Computed values

[DD-r2SCANH] Rb2SrZn2SeS3 (Cm): theoretical Eg = 3.96 eV
[PET-MAD-S 1.6 (machine-learned potential)] Ca2Y2Au3 (R-3m): bulk modulus K = 53 GPa
[optB86b-vdW] HfGeO4 (I41/amd): theoretical Eg = 4.42 eV
[DFT (LDA)] stannite-type Cu2HgSnTe4, vanadium incorporated on the Sn sublattice, 1 out of 4 (remark: doubtful: it includes the strain energy of another functional's geometry): substitutional energy = 0.95 eV
[r2SCAN+rVV10] MoIr7 (Fm-3m), Ni substituting for Ir (next to 10 Ir and 2 Mo), 1 in 28: density of states N(E) averaged over approximately EF ± 0.4 eV = 0.777 states/eV per atom
[DFT (LDA)] ScIn2S4 (Imma), neutral Sc on the In site (Sc_In) (4-fold site), supercell size: 28 atoms: density of states N(E) averaged over approximately EF ± 0.4 eV = 0.390 states/eV per atom
[DFT-HSE06] Pd7InSb2As2(001) surface (C2/m), 15.1 Å slab: work function φ = 4.68 eV
[r2SCAN+D3(BJ)] SrPd2In (R-3m), neutral interstitial Sr (Sr_i), supercell size: 32 atoms: density of states N(E) averaged over approximately EF ± 0.4 eV = 0.446 states/eV per atom
[DFT-r2SCAN] FeRhPd (P4/nmm), (100) surface, 6.7 Å film (remark: doubtful: it includes the strain energy of another functional's geometry): surface formation energy = 1.99 J/m^2
[TM] Ca2AlBiO6(010) surface (P2_1/c), 8.4 Å slab: theoretical Eg = 0.89 eV
[optPBE-vdW] Mg2GaPN4 (Pmn21), Cu substituting for Mg, 25% Cu: total magnetization of the cell = 0.998 μB, maximum site-projected spin moment = 0.426 μB
[DFT-r2SCAN] Ca2Pt3AgGe4 (P-4m2), neutral Pt-site vacancy (V_Pt) (4-fold site), relative to the pure elements, supercell of 30 atoms: formation enthalpy = 1.84 eV